Calculated properties

| Formula | Symmetry | Case | Functional | Surface energy [J/m2] |
|---|---|---|---|---|
| calcium tantalum oxide (CaTa₂O₆) | P4₂/mnm | (100) face, 7.4 Å thin film | PET-OMAD-S+D3(BJ) (machine-learned potential) | 1.29 |